compound & space group & theory & theoretical density [g/cc] & signed distance to the hull of all other phases (positive above) [meV per atom] & crystal binding energy relative to isolated atoms [eV/atom] \\
\hline
Bi$_{3}$NiGe$_{2}$Sb$_{3}$O$_{18}$ & P321 & r²SCAN & 7.24 & 10 & 4.39 \\